Cd$_{5}$Al$_{3}$ (space group P4/mmm), on the lattice of Ag5Al3
functional: DFT-r2SCAN
density of states within about 0.2 eV of the Fermi level: 0.358 states/eV per atom

CaNiRuSi2 (space group I-4m2)
functional: DFT-r2SCAN
density of states within about 0.2 eV of the Fermi level: 0.338 states/eV per atom

TiNi2Al3 (space group P4/mmm)
functional: GAM
density of states within about 0.2 eV of the Fermi level: 0.591 states/eV per atom

FeNi$_{4}$ (space group Immm)
functional: DFT (LDA)
density of states within about 0.2 eV of the Fermi level: 1.266 states/eV per atom
spin polarisation near the Fermi level: -70.53 %
largest spin moment on one atom: 2.568 μB

GeSi$_{6}$C (space group R3m)
functional: DFT (LDA)
density of states within about 0.2 eV of the Fermi level: 0.056 states/eV per atom

Sc$_{2}$ZrIn (space group P4/mmm)
functional: DFT-HSE06
density of states within about 0.2 eV of the Fermi level: 0.677 states/eV per atom
mean Fermi velocity: 3.952 10⁵ m/s
shear modulus (Hill average): 46.57 GPa
Young's modulus (Hill average): 116.1 GPa
elastic constant C11: 140.1 GPa
elastic constant C12: 27.62 GPa

SrPdSb (space group P$\bar{6}$m2)
functional: DFT-r2SCAN
density of states within about 0.2 eV of the Fermi level: 0.504 states/eV per atom
mean Fermi velocity: 6.091 10⁵ m/s
Drude plasma energy (mean over directions): 4.691 eV
Drude plasma energy (in the basal plane): 5.313 eV
Drude plasma energy (along c): 3.089 eV
resistivity times mean free path, ρλ (mean over directions): 16.13 10⁻¹⁶ Ω m²

NbCu$_{2}$ (space group P6/mmm)
functional: AM05+SOC
density of states within about 0.2 eV of the Fermi level: 0.320 states/eV per atom
mean Fermi velocity: 5.049 10⁵ m/s

MnRh (space group Pm$\bar{3}$m)
functional: DFT-PBEsol
density of states within about 0.2 eV of the Fermi level: 0.763 states/eV per atom
mean Fermi velocity: 4.139 10⁵ m/s
spin polarisation near the Fermi level: 76.71 %
largest spin moment on one atom: 3.428 μB
observed: MnRh (tetragonal CuAu (L1_0) type, P4/mmm): ordered moment 2.3 μB (for Mn, 77 K, neutron diffraction)

BaMg$_{2}$Au$_{2}$ (space group I4/mmm)
functional: rev-vdW-DF2
density of states within about 0.2 eV of the Fermi level: 0.435 states/eV per atom

FeN4 (space group P-1), -3% biaxial strain in the (001) plane
functional: DFT-PBEsol
density of states within about 0.2 eV of the Fermi level: 0.326 states/eV per atom
spin polarisation near the Fermi level: -43.96 %
largest spin moment on one atom: 0.151 μB
energy relative to the unstrained cell: 28.24 meV/atom
mean in-plane stress, positive in tension: -21.56 GPa

VNbWC3 (space group I4mm), +0.5% uniaxial strain along [100]
functional: SCAN+rVV10
density of states within about 0.2 eV of the Fermi level: 0.453 states/eV per atom